Task: estimate the DD-r²SCANH result for Mg(SO3F)2·2H2O (space group P-1).
Answer: excess of the least direct gap over the band gap by DD-r2SCANH 0.00 eV

Task: estimate the r2SCAN result for CoMn$_2$Ge (space group Imm2, no. 44).
Answer: volume 13.1 Å³ per atom

Q: What does r²SCAN+U give for PtNiK$_2$O$_6$ (space group C2/c, no. 15)?
A: The density is 4.92 g/cm³ and the energy above competing phases is 138 meV/atom.

Task: estimate the r2SCAN result for CaFe2P2 (space group I4/mmm).
Answer: net magnetic moment 0.00 μB per atom

Task: estimate the HSE06 result for lutetium oxyiodide (LuOI) (space group R$\bar{3}$m, no. 166).
Answer: calculated band gap 3.03 eV

Task: estimate the HSEsol result for I-copper tungsten selenide.
Answer: volume 23.9 Å³ per atom

Task: estimate the r²SCAN+rVV10 result for BeMgCaN$_2$ (space group P4/nmm, no. 129).
Answer: volume 14.4 Å³ per atom

Q: What does HSE06 give for GaCaSiN$_3$ (space group Cc, no. 9)?
A: The formation energy is -1.06 eV per atom.

Task: estimate the PBE result for VBaLiS$_4$ (space group P4/nbm, no. 125).
Answer: formation energy -1.35 eV per atom

Task: estimate the r2SCAN result for ScKSiO$_4$ (space group P31c, no. 159).
Answer: volume 16.7 Å³ per atom

Q: What does r2SCAN give for RbCuS$_2$O$_8$ (space group P321, no. 150)?
A: The volume is 14.2 Å³ per atom.

Task: estimate the HSE06 result for TaAgS$_3$ (space group Cmcm, no. 63).
Answer: calculated least direct gap 0.81 eV